First-principles data

formula  symmetry  system  functional  remark  surface energy [J m⁻²]
RbScPo2  R-3m  (10-14) surface  DFT-r2SCAN  -  0.2
rhombohedral Ag₃P₂Rb₃ (0001) surface  R-3m  -  r2SCAN+rVV10  may be polar  0.5
hexagonal Bi₃In₃Sn₁₀ (10-10) surface  P-62m  -  r2SCAN+rVV10  perhaps lowered by a distortion  0.4
tetragonal Br₇Mn₂Rb₃ (112) surface  I4/mmm  -  DFT-r2SCAN  -  0.2